Computed values

Within r²SCAN, Li2PtAu5 in I4/mmm is found to have a mean Bader charge on lithium atoms of 0.88 e, a mean Bader charge on platinum atoms of -0.44 e and a mean Bader charge on gold atoms of -0.26 e.
ScRh3Ge2 in P63/mmc was studied in r²SCAN, where its E$_f$ equals -0.84 eV/atom.
LiLaCe2N4 in Cmcm was studied in r²SCAN, where its principal EFG component V$_{zz}$ at the Li site equals 0.104 ×10²¹ V/m², its (V$_{xx}$ − V$_{yy}$)/V$_{zz}$ at the Li site equals 0.04, its absolute value of the nuclear quadrupole coupling constant of lithium equals 0.101 MHz, its highest nuclear quadrupole resonance frequency of lithium equals 0.050 MHz, its principal EFG component V$_{zz}$ at the La site equals 8.98 ×10²¹ V/m² and its (V$_{xx}$ − V$_{yy}$)/V$_{zz}$ at the La site equals 0.29.
Pt$_2$PdRh in #123 was studied in r²SCAN, where its maximum ρλ over the transport axes equals 5.00 ×10⁻¹⁶ Ω m² and its current spin polarisation P equals -8 %.
Within r2SCAN+rVV10, Bi$_2$Se in #164 is found to have a Bi-6s N(E$_F$) per eV per Bi atom of 0.048, a Bi-6p N(E$_F$) per eV per Bi atom of 0.46 and a Se-4p N(E$_F$) per eV per Se atom of 0.35.
Ba2EuWO6 in R-3 was studied in r²SCAN, where its E$_f$ equals -3.01 eV/atom.
Rb2SrPuBr8 in P2/m was studied in r2SCAN+rVV10 shifted to the HSE06 gap, where its calculated excess of the optical onset over the energy gap equals 0.14 eV, its photon energy at which the direct absorption coefficient reaches 10 μm⁻¹ equals 4.20 eV, its optical absorption coefficient for vertical transitions at a wavelength of 589 nm equals 4.7 per μm and its limiting efficiency of a 0.5-micrometre-thick solar cell based on the direct absorption spectrum equals 24.3 %.
C$_8$H$_{13}$NO$_3$ in #2 was studied in r2SCAN+rVV10, where its average volume of carbon atoms by Bader partitioning equals 7.7 Å^3, its average volume of hydrogen atoms by Bader partitioning equals 5.9 Å^3, its average volume of oxygen atoms by Bader partitioning equals 15.5 Å^3 and its average volume of nitrogen atoms by Bader partitioning equals 14.7 Å^3.
Within r²SCAN, Y4AlN3 in P63/mmc is found to have a ⟨ε$_2$^inter⟩ (800–2500 nm) of 15.
Within r2SCAN+rVV10, Ga$_2$Ba$_3$Te$_6$ in #15 is found to have an atomic volume of 36.6 Å3/atom.
Within r2SCAN+rVV10, ULa$_3$K$_4$Te$_8$ in #166 is found to have a magnitude of the spin contribution to the uranium magnetic moment in the presence of SOC of 2.65 μ_B and a total m$_s$ (with SOC) of 2.89 μB per formula unit.
AlFeCa$_2$PO$_3$ in #129 was studied in HSE, where its hole density-of-states effective mass equals 1.2 mₑ and its N$_V$ (300 K) equals 3.1e+19 cm^-3.
Within r²SCAN, La2IrCu3Sn4 in P-4m2 is found to have an optical absorption per unit volume of a small spherical particle in water between 400 and 700 nm of 19 μm²/μm³ and an optical absorption per unit volume of a small spherical particle in water between 700 and 1350 nm of 6.2 μm²/μm³.
Bi$_2$EuO$_4$Cl in #123 was studied in r2SCAN shifted to the HSE06 gap, where its ordinary-ray index of refraction at a wavelength of 589 nm equals 2.28 and its refractive index n in the crystallographic c direction at λ = 589 nm equals 2.19.
Au$_2$CuPS$_4$ in #1 was studied in r2SCAN shifted to the HSE06 gap, where its calculated excess of the optical onset over the energy gap equals 0.61 eV, its photon energy at which the direct absorption coefficient reaches 10 μm⁻¹ equals 2.79 eV, its optical absorption coefficient for vertical transitions at a wavelength of 589 nm equals 0.00 per μm and its limiting efficiency of a 0.5-micrometre-thick solar cell based on the direct absorption spectrum equals 11.2 %.
VInPbCl$_6$ in #149 was studied in r2SCAN+U+rVV10, where its vanadium 3d occupation number per atom equals 3.4, its vanadium 3d band centre (filled states only, valence band top at zero) equals -2.47 eV, its chlorine 3p occupation number per atom equals 5.4 and its chlorine 3p band centre (filled states only, valence band top at zero) equals -3.05 eV.
Within r²SCAN, Al$_3$InPt$_4$Y$_2$ in #115 is found to have a colour parameter L* of 80, an a* coordinate in CIELAB color space of -4, a b* of 22 and a chroma in the CIE L*a*b* colour space of 22.
Within r2SCAN+rVV10, ReThBr in #164 is found to have a thorium 6d occupation number per atom of 2.6, an occupied Th 6d band center relative to the Fermi level of -3.03 eV, a thorium 5f occupation number per atom of 0.5, an occupied Th 5f band center relative to the Fermi level of -2.37 eV, a rhenium 5d occupation number per atom of 5.9 and an occupied Re 5d band center relative to the Fermi level of -2.94 eV.
U6Mn in I4/mcm was studied in r²SCAN, where its net spin moment equals 0.28 μ_B/atom.
Within r²SCAN, PtSbS in P213 is found to have a Pt-5d N(E$_F$) per eV per Pt atom of 0.51, a Sb-5s N(E$_F$) per eV per Sb atom of 0.14, a Sb-5p N(E$_F$) per eV per Sb atom of 0.18 and a S-3p N(E$_F$) per eV per S atom of 0.35.
Within r²SCAN, Zr2Ga in P-62m is found to have a maximum ρλ over the transport axes of 47.7 ×10⁻¹⁶ Ω m².
Within r²SCAN, Rh$_2$Mg$_3$P$_2$ in #57 is found to have a density of states at the Fermi level of 0.29 per eV per atom.
Ag$_4$MgSb$_2$ in #166 was studied in r²SCAN, where its colour parameter L* equals 80, its a* coordinate in CIELAB color space equals 0.00, its b* equals -3 and its chroma in the CIE L*a*b* colour space equals 3.
Within r²SCAN, SmTiO3Cl in C2/m is found to have an electron effective mass along the b axis of 2.5 mₑ and an electron mass parallel to the a-axis of 21 mₑ.